Calculated properties

When delafossite AlAgO2 (R-3m) is calculated with DFT (r2SCAN), the slope of the CB edge energy vs. temperature at T = 300 K in a fixed cell is -0.23 meV/K, the zero-point shift ΔE_CBM excluding lattice expansion is -109 meV and the conduction band edge shift at 300 K (fixed lattice) is -154 meV. When half-Heusler BiRhTi is calculated with DFT (r2SCAN), the slope of the CB edge energy vs. temperature at T = 300 K in a fixed cell is -0.14 meV/K, the zero-point shift ΔE_CBM excluding lattice expansion is -18 meV and the conduction band edge shift at 300 K (fixed lattice) is -50 meV. When 1T-PtS2 is calculated with DFT (r2SCAN), the slope of the CB edge energy vs. temperature at T = 300 K in a fixed cell is -0.18 meV/K, the zero-point shift ΔE_CBM excluding lattice expansion is -33 meV and the conduction band edge shift at 300 K (fixed lattice) is -66 meV. When alpha-cristobalite SiO2 (P41212) is calculated with DFT (r2SCAN), the temperature derivative of the valence band maximum energy at 300 K without thermal expansion is 0.42 meV/K, the ZPR_v at fixed lattice constants is 393 meV and the fixed-lattice ΔE_VBM(300 K) is 471 meV. We ran DFT (r2SCAN) on 3R-MoTe2 and found that its slope of the CB edge energy vs. temperature at T = 300 K in a fixed cell is -0.20 meV/K, its zero-point shift ΔE_CBM excluding lattice expansion is -23 meV and its conduction band edge shift at 300 K (fixed lattice) is -67 meV. When CdTe is calculated with DFT (r2SCAN), the temperature derivative of the valence band maximum energy at 300 K without thermal expansion is 0.19 meV/K, the ZPR_v at fixed lattice constants is 21 meV and the fixed-lattice ΔE_VBM(300 K) is 67 meV. We ran DFT (r2SCAN) on Mg6GeO8 (Fm-3m) and found that its temperature derivative of the valence band maximum energy at 300 K without thermal expansion is 0.34 meV/K, its ZPR_v at fixed lattice constants is 411 meV and its fixed-lattice ΔE_VBM(300 K) is 454 meV. When zircon-type VPrO4 is calculated with DFT (r2SCAN), the slope of the CB edge energy vs. temperature at T = 300 K in a fixed cell is -0.14 meV/K, the zero-point shift ΔE_CBM excluding lattice expansion is -171 meV and the conduction band edge shift at 300 K (fixed lattice) is -191 meV. We ran DFT (r2SCAN) on ZnSiAsP (I212121) and found that its temperature derivative of the valence band maximum energy at 300 K without thermal expansion is 0.10 meV/K, its ZPR_v at fixed lattice constants is 25 meV and its fixed-lattice ΔE_VBM(300 K) is 44 meV. We ran DFT (r2SCAN) on Ca2GeO4 (Pnma) and found that its temperature derivative of the valence band maximum energy at 300 K without thermal expansion is 0.52 meV/K, its ZPR_v at fixed lattice constants is 379 meV and its fixed-lattice ΔE_VBM(300 K) is 462 meV. When ordered Hf0.5Ti0.5O2 (P-1) is calculated with DFT (r2SCAN), the slope of the CB edge energy vs. temperature at T = 300 K in a fixed cell is -0.25 meV/K, the zero-point shift ΔE_CBM excluding lattice expansion is -344 meV and the conduction band edge shift at 300 K (fixed lattice) is -383 meV. We ran DFT (r2SCAN) on 4H-SiC and found that its slope of the CB edge energy vs. temperature at T = 300 K in a fixed cell is -0.10 meV/K, its zero-point shift ΔE_CBM excluding lattice expansion is -92 meV and its conduction band edge shift at 300 K (fixed lattice) is -105 meV. When ilmenite-type ZnSnO3 (R-3) is calculated with DFT (r2SCAN), the slope of the CB edge energy vs. temperature at T = 300 K in a fixed cell is -0.21 meV/K, the zero-point shift ΔE_CBM excluding lattice expansion is -116 meV and the conduction band edge shift at 300 K (fixed lattice) is -149 meV. We ran DFT (r2SCAN) on TiSr6O8 (Fm-3m) and found that its temperature derivative of the valence band maximum energy at 300 K without thermal expansion is 0.53 meV/K, its ZPR_v at fixed lattice constants is 312 meV and its fixed-lattice ΔE_VBM(300 K) is 390 meV. When ordered BaZr0.5Ti0.5O3 (Fm-3m) is calculated with DFT (r2SCAN), the slope of the CB edge energy vs. temperature at T = 300 K in a fixed cell is 0.08 meV/K, the zero-point shift ΔE_CBM excluding lattice expansion is -147 meV and the conduction band edge shift at 300 K (fixed lattice) is -123 meV. We ran DFT (r2SCAN) on Mg3BN3 (P4/mmm) (remark: By 300 K the gap moves by over half of itself, which is too much for a theory of second order) and found that its temperature derivative of the valence band maximum energy at 300 K without thermal expansion is 0.30 meV/K, its ZPR_v at fixed lattice constants is 215 meV and its fixed-lattice ΔE_VBM(300 K) is 261 meV.